Computed values

crystal	space group	system	functional	remark	lowest stable charge state [e]
ordered Mg0.75Cd0.25Te	P-43m	Gd-on-Mg substitution, ordered alloy	DD-RSH-CAM	this method missed its lab check	-1
ordered In0.5Al0.5P	P-4m2	Na-on-Al substitution	hybrid DFT (HSE06)	a further charge may be stable	-2
sphalerite-type CdTe	-	Ru-on-Cd substitution	DD-RSH-CAM	-	-1
alpha-quartz GeO2	P3121	Mn on Ge's site	r2SCAN with HSE06 band edges	a further charge may be stable; this method missed its lab check	-1
cuprite Cu2O	-	Nb-on-Cu substitution	r2SCAN with HSE06 band edges	a charge may not be stable; a further charge may be stable	-2
rhombohedral YOF	-	interstitial Cr atom	DD-RSH-CAM	a lower state may be missing; a further charge may be stable; the carriers may be the host's own; a charge may not be stable; this method missed its lab check	-2
zinc-blende GaP	-	Pd-on-Ga substitution	r2SCAN with HSE06 band edges	a charge may not be stable; a further charge may be stable	-3
HfSiO4	I41/amd	Mn-on-Si substitution	DD-RSH-CAM	this method missed its lab check	-2
ordered Mg0.5Zn0.5Se	P-4m2	W-on-Mg substitution, ordered alloy	DD-RSH-CAM	-	-1
wurtzite CdSe	P63mc	Bi on Se's site	DD-RSH-CAM	a further charge may be stable; this method missed its lab check	-1
zinc-blende ZnSe	F-43m	Re on Zn's site	r2SCAN with HSE06 band edges	-	0.00
Si2CN4	Aea2	Al-on-C substitution	DD-RSH-CAM	the carriers may be the host's own; a charge may not be stable; this method missed its lab check	-3
galena (PbS)	Fm-3m	W on Pb's site	hybrid DFT (HSE06)	a further charge may be stable; this method missed its lab check	0.00
Ta3N5	Cmcm	interstitial Ag atom	r2SCAN with HSE06 band edges	a lower state may be missing; a further charge may be stable	0.00
ordered In0.25Al0.75As	P-43m	interstitial Cr atom, ordered alloy	hybrid DFT (HSE06)	a lower state may be missing; a further charge may be stable; this method missed its lab check	0.00
FeSi-type RuSi	P213	interstitial Pt atom	r2SCAN with HSE06 band edges	a lower state may be missing; a charge may not be stable; this method missed its lab check	-2
alpha-GeTe	R3m	interstitial Au atom	DD-RSH-CAM	a lower state may be missing; this method missed its lab check	-1
As2Se3	C2/m	Bi on Se's site, on the 4i site with 3 As neighbours at a mean 2.58 Å	DD-RSH-CAM	this method missed its lab check	-1
1T-HfS2	P-3m1	interstitial Fe	r2SCAN+rVV10 with HSE06 band edges	a lower state may be missing; a further charge may be stable	0.00
rock-salt PbSe	Fm-3m	interstitial Cl	hybrid DFT (HSE06)	a lower state may be missing; this method missed its lab check	-1
Bi3SbTe6	R-3m	Si-on-Te substitution, ordered alloy, 3-fold Bi-coordinated 6c site, mean host bond length 3.07 Å	hybrid DFT (HSE06)	this method missed its lab check	-2
zircon (ZrSiO4)	-	interstitial F atom	hybrid DFT (HSE06)	a lower state may be missing; a further charge may be stable; this method missed its lab check	-1
cristobalite-like GeSe2	I-42d	interstitial W	hybrid DFT (HSE06)	a lower state may be missing; a charge may not be stable; a further charge may be stable; this method missed its lab check	-4
alpha-Si3N4	P31c	interstitial Mn atom	DD-RSH-CAM	a lower state may be missing; this method missed its lab check	-3
ordered In0.125Al0.875N	Cm	Pd-on-In substitution, ordered alloy	r2SCAN with HSE06 band edges	a charge may not be stable	-3
SnZn2O4	P4122	Ru-on-Sn substitution	r2SCAN with HSE06 band edges	a charge may not be stable; a further charge may be stable	-1
GaAl3P4	P-43m	Pt on Al's site, an ordered alloy	DD-RSH-CAM	-	-2
MgZn7Se8	F-43m	Bi on Zn's site, an ordered alloy, on the 4b site with 4 Se neighbours at a mean 2.47 Å	DD-RSH-CAM	a lower state may be missing; a further charge may be stable	-1
Si2ON2	Cmc21	interstitial Ni atom	DD-RSH-CAM	a lower state may be missing; a charge may not be stable; a further charge may be stable; the carriers may be the host's own; this method missed its lab check	-4
MgAl2O4 spinel	Fd-3m	Nb on Mg's site	DD-RSH-CAM	a charge may not be stable	-3
alpha-GeSe	Pnma	Nb-on-Ge substitution	hybrid DFT (HSE06)	-	-1